First-principles data

compound & case & functional & remark & ⁷¹Ga C_Q [MHz] & quadrupole asymmetry parameter η \\
\hline
amorphous InGaZnO4 of low density (4.75 g/cm³) & Ga atom (bonded to 4 O; 3.43 Å from the defect) at interstitial H (charge -1; as a hydroxyl; nearest metals Ga at 2.5 Å, Zn at 2.7 Å, In at 2.8 Å, In at 3.1 Å and In at 3.1 Å) & r²SCAN & such values missed their lab check; a learned potential made the glass; metals trap two of the electrons, and in HSE06 such forms are almost never as stable as charge +1; includes a lasting rearrangement of the glass & -23.1 & 0.70 \\